According to RPBE on r2SCAN geometries, interstitial Hf in amorphous Pd$_{80}$Si$_{20}$ (largest interstitial voids as initial sites, relaxed, arithmetic mean over sites) (remark: the same calculation in r2SCAN missed its lab check; a learned potential made the glass; other atoms move most in some hops; single hops understate the barrier to diffusion) has a barrier of the easiest single hop of 0.89 eV.
At the PBEsol on r2SCAN geometries level, interstitial Zn in amorphous ZrB$_2$ (largest interstitial voids as initial sites, relaxed, arithmetic mean over sites) (remark: the same calculation in r2SCAN missed its lab check; a learned potential made the glass; single hops understate the barrier to diffusion) shows a barrier of the easiest single hop of 1.93 eV and a solution energy at the easiest hop's saddle (against bulk Zn) of 2.35 eV.
According to RPBE on r2SCAN geometries, an extra Ru atom in amorphous Ru50Ti50 (relaxed from the largest voids, mean over sites) (remark: the same calculation in r2SCAN missed its lab check; a learned potential made the glass; the glass settled further at some sites; some hops end in hardly any well; single hops understate the barrier to diffusion) has a barrier of the easiest single hop of 1.05 eV.
According to r²SCAN, an extra Zn atom in amorphous Ti35Al15N50 (relaxed from the largest voids, mean over sites) (remark: this method missed its lab check; a learned potential made the glass; single hops understate the barrier to diffusion) has a barrier of the easiest single hop of 1.26 eV and a solution energy at the easiest hop's saddle (against bulk Zn) of 2.67 eV.
At the PBEsol on r2SCAN geometries level, interstitial P in amorphous W$_{64}$B$_{20}$N$_{16}$ (largest interstitial voids as initial sites, relaxed, arithmetic mean over sites) (remark: the same calculation in r2SCAN missed its lab check; a learned potential made the glass; other atoms move most in some hops; single hops understate the barrier to diffusion) shows a barrier of the easiest single hop of 1.81 eV and a solution energy at the easiest hop's saddle (against bulk P) of 1.40 eV.
At the RPBE on r2SCAN geometries level, interstitial Ni in amorphous Ni$_{55}$W$_{45}$ (largest interstitial voids as initial sites, relaxed, arithmetic mean over sites) (remark: the same calculation in r2SCAN missed its lab check; a learned potential made the glass; a lower path may be missing; single hops understate the barrier to diffusion) shows a barrier of the easiest single hop of 1.54 eV.
According to r²SCAN, interstitial Li in amorphous Ti$_{42}$Si$_8$N$_{50}$ (largest interstitial voids as initial sites, relaxed, arithmetic mean over sites) (remark: this method missed its lab check; a learned potential made the glass; the glass settled further at some sites; single hops understate the barrier to diffusion) has a barrier of the easiest single hop of 1.31 eV and a solution energy at the easiest hop's saddle (against bulk Li) of 0.28 eV.
According to RPBE on r2SCAN geometries, an extra Nb atom in amorphous Zr41Si11N48 (relaxed from the largest voids, mean over sites) (remark: the same calculation in r2SCAN missed its lab check; a learned potential made the glass; some hops end in hardly any well; the glass settled further at some sites; single hops understate the barrier to diffusion) has a barrier of the easiest single hop of 1.08 eV.
According to RPBE on r2SCAN geometries, interstitial B in amorphous Ru$_{50}$Zr$_{50}$ (largest interstitial voids as initial sites, relaxed, arithmetic mean over sites) (remark: the same calculation in r2SCAN missed its lab check; a learned potential made the glass; single hops understate the barrier to diffusion) has a barrier of the easiest single hop of 0.68 eV.
At the r²SCAN level, interstitial V in amorphous Ni$_{50}$Ta$_{50}$ (largest interstitial voids as initial sites, relaxed, arithmetic mean over sites) (remark: this method missed its lab check; a learned potential made the glass; single hops understate the barrier to diffusion) shows a barrier of the easiest single hop of 1.26 eV.
According to r²SCAN, interstitial Y in amorphous W$_{36}$Si$_{14}$N$_{50}$ (largest interstitial voids as initial sites, relaxed, arithmetic mean over sites) (remark: this method missed its lab check; a learned potential made the glass; some hops don't start from their lowest state; single hops understate the barrier to diffusion) has a barrier of the easiest single hop of 1.83 eV.
According to RPBE on r2SCAN geometries, interstitial P in amorphous Ru$_{72}$B$_{28}$ (largest interstitial voids as initial sites, relaxed, arithmetic mean over sites) (remark: the same calculation in r2SCAN missed its lab check; a learned potential made the glass; some hops end in hardly any well; single hops understate the barrier to diffusion) has a barrier of the easiest single hop of 1.37 eV.
According to PBEsol on r2SCAN geometries, an extra Ga atom in amorphous MoN (relaxed from the largest voids, mean over sites) (remark: the same calculation in r2SCAN missed its lab check; a learned potential made the glass; single hops understate the barrier to diffusion) has a barrier of the easiest single hop of 1.73 eV and a solution energy at the easiest hop's saddle (against bulk Ga) of 1.89 eV.
At the PBEsol on r2SCAN geometries level, interstitial K in amorphous Mo$_2$C (largest interstitial voids as initial sites, relaxed, arithmetic mean over sites) (remark: the same calculation in r2SCAN missed its lab check; a learned potential made the glass; single hops understate the barrier to diffusion) shows a barrier of the easiest single hop of 4.08 eV and a solution energy at the easiest hop's saddle (against bulk K) of 8.40 eV.
At the r²SCAN level, interstitial La in amorphous TiSi (largest interstitial voids as initial sites, relaxed, arithmetic mean over sites) (remark: this method missed its lab check; a learned potential made the glass; some hops end in hardly any well; single hops understate the barrier to diffusion) shows a barrier of the easiest single hop of 2.17 eV and a solution energy at the easiest hop's saddle (against bulk La) of 3.14 eV.
According to r²SCAN, an extra Hf atom in amorphous TaC (relaxed from the largest voids, mean over sites) (remark: this method missed its lab check; a learned potential made the glass; the glass settled further at some sites; single hops understate the barrier to diffusion) has a barrier of the easiest single hop of 2.05 eV and a solution energy at the easiest hop's saddle (against bulk Hf) of 0.16 eV.
At the RPBE on r2SCAN geometries level, interstitial Pt in amorphous Ti$_{42}$Si$_8$N$_{50}$ (largest interstitial voids as initial sites, relaxed, arithmetic mean over sites) (remark: the same calculation in r2SCAN missed its lab check; a learned potential made the glass; the glass settled further at some sites; single hops understate the barrier to diffusion) shows a barrier of the easiest single hop of 1.75 eV and a solution energy at the easiest hop's saddle (against bulk Pt) of 1.44 eV.
At the PBEsol on r2SCAN geometries level, interstitial Re in amorphous MoN (largest interstitial voids as initial sites, relaxed, arithmetic mean over sites) (remark: the same calculation in r2SCAN missed its lab check; a learned potential made the glass; the glass settled further at some sites; single hops understate the barrier to diffusion) shows a barrier of the easiest single hop of 1.31 eV and a solution energy at the easiest hop's saddle (against bulk Re) of 2.05 eV.
At the RPBE on r2SCAN geometries level, interstitial Bi in amorphous NbN (largest interstitial voids as initial sites, relaxed, arithmetic mean over sites) (remark: the same calculation in r2SCAN missed its lab check; a learned potential made the glass; a lower path may be missing; the glass settled further at some sites; other atoms move most in some hops; single hops understate the barrier to diffusion) shows a barrier of the easiest single hop of 2.79 eV and a solution energy at the easiest hop's saddle (against bulk Bi) of 5.42 eV.
At the PBEsol on r2SCAN geometries level, an extra V atom in amorphous Ta50C25N25 (relaxed from the largest voids, mean over sites) (remark: the same calculation in r2SCAN missed its lab check; a learned potential made the glass; the glass settled further at some sites; single hops understate the barrier to diffusion) shows a barrier of the easiest single hop of 2.40 eV.
At the r²SCAN level, interstitial K in amorphous Ta$_{50}$N$_{32}$O$_{18}$ (largest interstitial voids as initial sites, relaxed, arithmetic mean over sites) (remark: this method missed its lab check; a learned potential made the glass; some hops end in hardly any well; the glass settled further at some sites; other atoms move most in some hops; single hops understate the barrier to diffusion) shows a barrier of the easiest single hop of 2.10 eV and a solution energy at the easiest hop's saddle (against bulk K) of 2.35 eV.
At the PBEsol on r2SCAN geometries level, interstitial Be in amorphous Mo$_2$C (largest interstitial voids as initial sites, relaxed, arithmetic mean over sites) (remark: the same calculation in r2SCAN missed its lab check; a learned potential made the glass; single hops understate the barrier to diffusion) shows a barrier of the easiest single hop of 1.47 eV and a solution energy at the easiest hop's saddle (against bulk Be) of 1.18 eV.
At the PBEsol on r2SCAN geometries level, an extra Zn atom in amorphous Ni50Ta50 (relaxed from the largest voids, mean over sites) (remark: the same calculation in r2SCAN missed its lab check; a learned potential made the glass; single hops understate the barrier to diffusion) shows a barrier of the easiest single hop of 1.19 eV.
At the PBEsol on r2SCAN geometries level, interstitial K in amorphous W$_{50}$Si$_{20}$N$_{30}$ (largest interstitial voids as initial sites, relaxed, arithmetic mean over sites) (remark: the same calculation in r2SCAN missed its lab check; a learned potential made the glass; other atoms move most in some hops; single hops understate the barrier to diffusion) shows a barrier of the easiest single hop of 2.50 eV and a solution energy at the easiest hop's saddle (against bulk K) of 5.16 eV.
At the PBEsol on r2SCAN geometries level, interstitial In in amorphous Ru$_{80}$P$_{20}$ (largest interstitial voids as initial sites, relaxed, arithmetic mean over sites) (remark: the same calculation in r2SCAN missed its lab check; a learned potential made the glass; other atoms move most in some hops; single hops understate the barrier to diffusion) shows a barrier of the easiest single hop of 1.57 eV.
According to PBEsol on r2SCAN geometries, an extra V atom in amorphous Ni50Zr50 (relaxed from the largest voids, mean over sites) (remark: the same calculation in r2SCAN missed its lab check; a learned potential made the glass; single hops understate the barrier to diffusion) has a barrier of the easiest single hop of 0.84 eV.
According to RPBE on r2SCAN geometries, interstitial P in amorphous TiB$_2$ (largest interstitial voids as initial sites, relaxed, arithmetic mean over sites) (remark: the same calculation in r2SCAN missed its lab check; a learned potential made the glass; the glass settled further at some sites; single hops understate the barrier to diffusion) has a barrier of the easiest single hop of 1.57 eV.
At the RPBE on r2SCAN geometries level, interstitial Zn in amorphous W$_{64}$B$_{20}$N$_{16}$ (largest interstitial voids as initial sites, relaxed, arithmetic mean over sites) (remark: the same calculation in r2SCAN missed its lab check; a learned potential made the glass; single hops understate the barrier to diffusion) shows a barrier of the easiest single hop of 1.93 eV and a solution energy at the easiest hop's saddle (against bulk Zn) of 3.16 eV.
At the RPBE on r2SCAN geometries level, interstitial Pt in amorphous Ta$_{50}$N$_{32}$O$_{18}$ (largest interstitial voids as initial sites, relaxed, arithmetic mean over sites) (remark: the same calculation in r2SCAN missed its lab check; a learned potential made the glass; other atoms move most in some hops; the glass settled further at some sites; single hops understate the barrier to diffusion) shows a barrier of the easiest single hop of 1.72 eV and a solution energy at the easiest hop's saddle (against bulk Pt) of 2.28 eV.
At the PBEsol on r2SCAN geometries level, interstitial Li in amorphous Cu$_{50}$Zr$_{50}$ (largest interstitial voids as initial sites, relaxed, arithmetic mean over sites) (remark: the same calculation in r2SCAN missed its lab check; a learned potential made the glass; single hops understate the barrier to diffusion) shows a barrier of the easiest single hop of 0.66 eV.
According to PBEsol on r2SCAN geometries, interstitial Li in amorphous Ru$_{50}$Zr$_{50}$ (largest interstitial voids as initial sites, relaxed, arithmetic mean over sites) (remark: the same calculation in r2SCAN missed its lab check; a learned potential made the glass; single hops understate the barrier to diffusion) has a barrier of the easiest single hop of 0.88 eV.
According to PBEsol on r2SCAN geometries, interstitial La in amorphous W$_{64}$B$_{20}$N$_{16}$ (largest interstitial voids as initial sites, relaxed, arithmetic mean over sites) (remark: the same calculation in r2SCAN missed its lab check; a learned potential made the glass; some hops don't start from their lowest state; single hops understate the barrier to diffusion) has a barrier of the easiest single hop of 2.28 eV and a solution energy at the easiest hop's saddle (against bulk La) of 3.16 eV.